An In substitutional on Zr (In$_\text{Zr}$) in m-ZrO$_2$ (total magnetic moment 1 μB for q = 0 and 0 μB for q = -1) was studied in DD-r2SCAN (remark: the same atoms are lower as another defect; such values missed their lab check), where its effective phonon energy (charge 0, along the 0/-1 configuration coordinate) equals 33 meV, its relaxation energy (charge -1, from the geometry of charge 0) equals 1.48 eV, its Huang Rhys factor (charge -1, from the geometry of charge 0) equals 36, its effective phonon energy (charge -1, along the 0/-1 configuration coordinate) equals 37 meV and its emission width at 0 K (electron capture at charge 0) equals 0.63 eV.